crystal & case & theory & remark & result \\
\hline
Ru(0001) (clean surface) & reaction Ru(EtCp)2 → C14H17Ru* + H* (by C-H scission; Ru(EtCp)2 = bis(ethylcyclopentadienyl)ruthenium) at a full inhibitor layer of FC6H4NH2 (bound by FC6H4NH2 → C6H5NF* + ½ H2; 2.5 per nm²), less one molecule per cell,, cell footprint 1.57 nm² & r²SCAN+rVV10 & - & d(C–H) of the reacting pair at the TS 1.53 Å; d(H–Ru) of the reacting pair at the TS 1.69 Å; d(C–Ru) of the reacting pair at the TS 3.25 Å \\
W(110) (clean surface) & reaction Hf(NMe2)4 → C8H23HfN4* + H* (by C-H scission; Hf(NMe2)4 = tetrakis(dimethylamido)hafnium) at a full inhibitor layer of acetone (bound by acetone → C3H5O* + ½ H2; 4.7 per nm²), cell footprint 1.48 nm² & r²SCAN+rVV10 & an unconfirmed saddle & d(C–H) of the reacting pair at the TS 1.80 Å; d(H–W) of the reacting pair at the TS 2.04 Å; d(C–W) of the reacting pair at the TS 3.70 Å \\